Computed values

In experiments on AuIn2 (Fm-3m), the density is 10.3 g/cm³.
Task: estimate the DFT (PBE) result for AuIn2 in P4/nmm.
Answer: a 3.693 angstrom, c 10.64 angstrom, D<sub>calc</sub> 9.764 g/cm³, average nearest-neighbor distance ⟨d<sub>NN</sub>⟩ 3.081 angstrom and shortest nearest-neighbor distance 2.944 angstrom

Q: What does MACE-MPA-0+D3(BJ) (machine-learned potential) give for a neutral vacancy on the aluminum sublattice in InAl<sub>2</sub>P<sub>3</sub> in Imm2 (30-site supercell, all Δμ = 0 relative to the elemental phases)?
A: The formation enthalpy is 3.83 eV.

As measured, TiO2 (anatase, I41/amd) has an electron affinity of 4.1 eV (conduction band minimum relative to vacuum).
Q: What does DFT (PBEsol) give for the (110) face of anatase (titanium dioxide) (thickness t = 4.0 Å)?
A: The EA is 4.12 eV.

Q: What does DFT (PBEsol) give for Te substituting for P in Cu2HfP2 in P-3m1 (1 in 12)?
A: The ΔE<sub>sub</sub> is 1.47 eV.

Q: What does DFT (PBEsol) give for a phosphorus dopant on a nitrogen site in TaMoCN in P-6m2 (1/8 substitution)?
A: The ΔE<sub>sub</sub> is 1.75 eV.

Task: estimate the PW91 result for an ordered NiGe<sub>0.5</sub>Si<sub>0.5</sub>(100) slab in P2<sub>1</sub> (thickness t = 4.7 Å).
Answer: computed bandgap 0.00 eV

Q: What does MACE-MPA-0 (machine-learned potential) give for a ZrRuN<sub>2</sub>(11-20) slab in R-3m (thickness t = 4.9 Å)?
A: The surface formation energy is 1.61 J/m².

Task: estimate the DFT (r2SCAN) result for a gallium dopant on an arsenic site (next to 3 Cr and 6 Ni) in CrNiAs in P-62m (1/9 substitution).
Answer: electronic density of states near the Fermi level (within about 0.4 eV) 0.421 states/eV per atom, degree of spin polarisation around E<sub>F</sub> 11.65 %, cell spin magnetic moment 30.28 μ_B and highest spin magnetic moment among all atomic sites 3.289 μ_B

Task: estimate the B3LYP result for ordered YSc<sub>0.5</sub>In<sub>1.5</sub>N<sub>3</sub> in Pm.
Answer: computed bandgap 2.11 eV

Task: estimate the DFT (PBEsol) result for an ultrathin sheet of GeS (germanium monosulfide).
Answer: EA 3.35 eV

Q: What does SevenNet-0+D3(BJ) (machine-learned potential) give for ordered Mg<sub>0.5</sub>Cd<sub>0.5</sub>S in R3m?
A: The formation energy from the elements is -1.09 eV atom⁻¹.

Task: estimate the rev-vdW-DF2 result for an ultrathin sheet of Bi<sub>2</sub>SeTe<sub>2</sub> in R3m (1-layer-thick film) (remark: doubtful).
Answer: ionisation energy 6.06 eV

Experimentally, MnO2 (β, P42/mnm) has a work function of 5.38 eV (pyrolytic, n-type, high vacuum after heat treatment).
Q: What does DFT-LDA give for a ramsdellite manganese dioxide(100) slab in Pnma (thickness t = 9.0 Å) (remark: not the ground state)?
A: The work function is 6.78 eV.

Task: estimate the DFT (PBEsol) result for ordered MgGe<sub>0.5</sub>Si<sub>0.5</sub>O<sub>3</sub> in Cc.
Answer: average volume per atom 11.4 Å³/atom

Task: estimate the optB88-vdW result for the (0001) face of karelianite (vanadium sesquioxide) (thickness t = 4.7 Å).
Answer: magnetic moment 0.80 μB/atom

Q: What does DFT (PBE) give for a CdSiNSb(11-20) slab in P3m1 (thickness t = 9.8 Å)?
A: The EA is 4.05 eV.